First-principles data

Within r2SCAN, an In atom (bonded to 5 O; 3.73 Å from the defect) at an O vacancy holding two H (charge +2; as one H on metal and a hydroxyl; the missing O was bonded to 2 In and 1 Ga; nearest metals Ga at 1.8 Å, In at 2.4 Å, Zn at 2.9 Å, In at 3.0 Å and In at 3.7 Å) in amorphous InGaZnO4 (cooled at 270 K/ps) (remark: such values missed their lab check, which had only other elements; a learned potential made the glass) is found to have a nuclear quadrupole interaction constant C_Q(¹¹⁵In) of 253 MHz and an EFG tensor asymmetry of 0.68.
An In atom (bonded to 6 O; 2.79 Å from the defect) at interstitial H (charge +1; as a hydroxyl; nearest metals In at 2.7 Å, In at 2.7 Å, In at 2.8 Å, In at 3.2 Å and Ga at 3.4 Å) in amorphous phase of In-Ga-Zn-O with 2:1:1 cation stoichiometry was studied in LAK on r²SCAN geometries (remark: such values missed their lab check, which had only other elements; a learned potential made the glass), where its nuclear quadrupole interaction constant C_Q(¹¹⁵In) equals -125 MHz.
Within HSE06 on r²SCAN geometries, an In atom (bonded to 5 O at 2.05 to 2.23 Å) in amorphous InGaO_x (In/Ga = 3/1) (sample 2, generated by quenching, no defect introduced) (remark: such values missed their lab check, which had only other elements; a learned potential made the glass) is found to have a nuclear quadrupole interaction constant C_Q(¹¹⁵In) of 192 MHz.
An In atom (bonded to 4 O and 1 H; to 4 O without the defect; 2.28 Å from the defect) at interstitial H (charge -1; as H on metal; nearest metals In at 1.9 Å, In at 2.3 Å, In at 2.9 Å, Ga at 3.1 Å and Ga at 3.4 Å) in amorphous phase of In-Ga-Zn-O with 10:1:1 cation stoichiometry was studied in LAK on r²SCAN geometries (remark: such values missed their lab check, which had only other elements; a learned potential made the glass; usually not the lowest form at this charge), where its nuclear quadrupole interaction constant C_Q(¹¹⁵In) equals -155 MHz.
Within r²SCAN with semicore states, an In atom (bonded to 5 O at 2.06 to 2.31 Å) in amorphous-phase In2O3 (sample 4, generated by quenching, no defect introduced) (remark: such values missed their lab check, which had only other elements; a learned potential made the glass) is found to have a nuclear quadrupole interaction constant C_Q(¹¹⁵In) of -184 MHz.
Within LAK on r²SCAN geometries, an In atom (bonded to 6 O; 3.53 Å from the defect) at an O vacancy (charge +2; the missing O was bonded to 3 In and 1 Zn; nearest metals In at 2.4 Å, In at 2.5 Å, In at 2.6 Å, Zn at 2.8 Å and In at 3.5 Å) in amorphous phase of In-Ga-Zn-O with 3:1:2 cation stoichiometry (remark: such values missed their lab check, which had only other elements; a learned potential made the glass) is found to have a nuclear quadrupole interaction constant C_Q(¹¹⁵In) of 191 MHz.